Calculations on W in an interstitial position in zincblende gallium arsenide (spin magnetic moments of 2 and 1 μB in charge states +2 and +1, respectively) with DD-r2SCAN (remark: such values missed their lab check) yield an emission FWHM at 0 K for electron capture in charge state +2 of 0.12 eV and a PL FWHM (0 K, hole capture, initial charge +1) of 0.12 eV.

Calculations on substitutional As on the Zr site in monoclinic zirconia in P2₁/c (spin magnetic moments of 1 and 0 μB in charge states 0 and -1, respectively) with DFT-HSE06 (remark: one charge is never the lowest (negative U); such values missed their lab check) yield an emission FWHM at 0 K for electron capture in charge state 0 of 0.62 eV.

Calculations on substitutional N on the O site adjacent to substitutional Mg on the Zn site in IGZO (InGaZnO₄) in P2/m (ordered cation arrangement, at the O site with 2 Ga and 2 Zn nearest neighbours, mean distance 2.03 Å, net magnetization 1 μB in charge state +2 and 0 μB in charge state +1, metastable structure in charge state +2) with DD-r2SCAN (remark: one charge is never the lowest (negative U); the pair isn't bound at some charges; such values missed their lab check) yield an emission FWHM at 0 K for electron capture in charge state +2 of 0.61 eV.

With DD-r2SCAN, we obtain for substitutional Cu on the Hf site in hafnium silicate (HfSiO₄) in I4₁/amd (spin magnetic moments of 4 and 3 μB in charge states +1 and 0, respectively) (remark: the same atoms are lower as another defect; the spin is unsure; such values missed their lab check) an emission FWHM at 0 K for electron capture in charge state +1 of 0.54 eV.

With HISS, we obtain for Ni on Si's site in Si2N2O in Cmc21 (net spin 4 μB at charge 0 and 3 μB at charge -1) (remark: the spin is unsure; such values missed their lab check) an emission FWHM at 0 K for electron capture in charge state 0 of 0.66 eV.

With DFT-HSE06, we obtain for substitutional Mn on the B site in boron nitride (BN) in F-43m (net spin moment: 3 μB for charge +1, 4 μB for charge 0, metastable defect configuration for charge +1) (remark: such values missed their lab check) an emission FWHM at 0 K for electron capture in charge state +1 of 0.54 eV and a PL FWHM (0 K, hole capture, initial charge 0) of 0.52 eV.

Calculations on H in an interstitial position in cubic boron arsenide in F-43m (net spin moment: 1 μB for charge 0, 0 μB for charge -1, metastable defect configuration for charge 0) with DFT-HSE06 (remark: such values missed their lab check) yield an emission FWHM at 0 K for electron capture in charge state 0 of 0.29 eV and a PL FWHM (0 K, hole capture, initial charge -1) of 0.13 eV.

Calculations on Cu in an interstitial position adjacent to substitutional Sc on the Hf site in monoclinic hafnium oxide in P2₁/c (spin magnetic moments of 1 and 0 μB in charge states +1 and 0, respectively) with DFT-HSE06 (remark: the host also self-traps holes; such values missed their lab check) yield a PL FWHM (0 K, hole capture, initial charge 0) of 0.49 eV.

Calculations on substitutional Pd on the Ge site in rutile germanium dioxide in P4₂/mnm (spin magnetic moments of 0 and 1 μB in charge states 0 and -1, respectively) with DFT-r2SCAN (remark: such values missed their lab check) yield a PL FWHM (0 K, hole capture, initial charge -1) of 0.61 eV.

Calculations on substitutional Ge on the Y site in bixbyite yttrium oxide (6-fold O-coordinated Y site, mean distance 2.28 Å, total magnetic moment 0 μB for q = +1 and 1 μB for q = 0) with DD-r2SCAN (remark: one charge is never the lowest (negative U); one vibration describes it poorly; the host also self-traps holes; such values missed their lab check) yield a PL FWHM (0 K, hole capture, initial charge 0) of 0.45 eV.

Calculations on Ni in an interstitial position adjacent to N at a substitutional site in c-silicon (net spin moment: 0 μB for charge +1, 1 μB for charge 0, metastable defect configuration for charge 0) with DD-r2SCAN (remark: such values missed their lab check) yield an emission FWHM at 0 K for electron capture in charge state +1 of 0.10 eV.

With HISS, we obtain for the O vacancy adjacent to substitutional Li on the Ga site in monoclinic gallium oxide (mean bond lengths 1.91 Å to the 3 Ga neighbours of the O site and 2.00 Å to the 6 O neighbours of the Ga site, net magnetization 1 μB at charge -1 and 0 μB at charge -2, metastable configuration of charge -2) (remark: one charge is never the lowest (negative U); one vibration describes it poorly; the host also self-traps holes; such values missed their lab check) a PL FWHM (0 K, hole capture, initial charge -2) of 0.54 eV.